DFT results

We ran HSE06 hybrid DFT on In on Si's site in diamond cubic Si [Fd-3m] (charge 0, spin 1/2, about Cs symmetry, nucleus: Si with 4 Si at 2.35 to 2.36 Å, 3.72 Å from the atom with the most spin) (remark: the cell is far too small for this state; the isotropic part lacks core polarization) and found that its ²⁹Si HFC A$_{xx}$ (principal value of smallest magnitude) is -0.79 MHz, its intermediate-magnitude principal value of the ²⁹Si hyperfine tensor is -1.00 MHz and its largest-magnitude principal component of A(²⁹Si) is -13.4 MHz.

We ran HSE06 hybrid DFT on a Pb-for-Si substitution (PbSi) in α-quartz SiO$_{2}$ (charge +1, spin 1/2, about C1 symmetry, nucleus: Si with 4 O at 1.58 to 1.70 Å, 1.7 Å from the atom with the most spin) (remark: HSE06, which gave the structure, may spread the hole too far; the isotropic part lacks core polarization) and found that its ²⁹Si HFC A$_{xx}$ (principal value of smallest magnitude) is 30.1 MHz, its intermediate-magnitude principal value of the ²⁹Si hyperfine tensor is 31.3 MHz and its largest-magnitude principal component of A(²⁹Si) is 32.8 MHz.

We ran HSE06 hybrid DFT on a F-for-C substitution (FC) in 4H-SiC [#186] (4H polytype, charge 0, spin 1/2, on the quasi-cubic site of C, about Cs symmetry, nucleus: Si with 4 C at 1.87 to 1.89 Å, 3.33 Å from the atom with the most spin) (remark: the isotropic part lacks core polarization) and found that its ²⁹Si HFC A$_{xx}$ (principal value of smallest magnitude) is -37.7 MHz, its intermediate-magnitude principal value of the ²⁹Si hyperfine tensor is -37.8 MHz and its largest-magnitude principal component of A(²⁹Si) is -48.7 MHz.